Computed values

Task: estimate the r2SCAN+rVV10 result for the band of the Si-O stretch of OH bonded to Si (2 modes per cell) at the reacting site before the step Mg-O-H* + Hf(NMe2)4 → Mg-O-Hf(NMe2)3* + HNMe2 (earlier: MgCp2 binds at O-H and loses Cp as CpH, then H2O replaces the grafted group's Cp with OH, releasing CpH) on α-cristobalite SiO₂(101) with a single-silanol density of 4.9 nm⁻² (1.6 nm² supercell) (remark: not checked against measurements; other bonds also changed, which the equation doesn't show).
Answer: infrared intensity I_⊥ (per cell, field perpendicular to the surface plane) 170 km/mol

Q: What does rev-vdW-DF2 give for the band of the Si-N stretch of NH2 bonded to Si (4 modes per cell) at the reacting site before the step N-H* + MoO2Cl2 → N-MoO2Cl* + HCl on Si(100)-(2×1):H,NH₂ (one of each per dimer, NH₂ at the same end of every dimer in a row) (1.2 nm² supercell) (remark: not checked against measurements)?
A: The infrared intensity I_⊥ (per cell, field perpendicular to the surface plane) is 38 km/mol.

Task: estimate the r2SCAN+rVV10 result for the band of the antisymmetric N-H stretch of weakly hydrogen-bonded NH2 bonded to Si (one mode per cell) at the reacting site before the step N-HfCl(NH2)2* + NH3 → N-Hf(NH2)3* + HCl (earlier: HfCl4 binds at N-H and loses Cl as HCl, then NH3 replaces the grafted group's Cl with NH2, releasing HCl (twice)) on (0001) face of beta-Si₃N₄ carrying 6.0 NH₂ sites and 6.0 NH sites per nm² (1.5 nm² supercell) (remark: not checked against measurements).
Answer: infrared intensity I_⊥ (per cell, field perpendicular to the surface plane) 2.1 km/mol